DFT results

| Formula | Space group | Case | Theory | Remark | Result |
|---|---|---|---|---|---|
| Sn5Se6 | C2/m, No. 12 | - | the Boltzmann equation for a metal (r2SCAN, scaled by Ziman's formula, with PBEsol's spin-orbit correction) | - | Ziman resistivity ρ_e-ph at T = 77 K (r²SCAN plus SOC correction, if any) 32.78 uOhm cm |
| La3Zn3Ga2 | Cmcm | - | r2SCAN, for the best-conducting or the mean polarisation | above a zero of ε1 at 0.31 eV that is too damped to count | energy of the lowest-lying plasmon mode for the most conducting or the mean polarization 12.52 eV |
| Al4Ta2C5 | R-3m, No. 166 | (0001) slab | r2SCAN | - | surface energy σ 1.14 J/m^2 |
| ordered GaSe0.75S0.25 | P6_3mc, No. 186 | - | TASK | - | calculated direct–fundamental bandgap difference (TASK) 0.11 eV |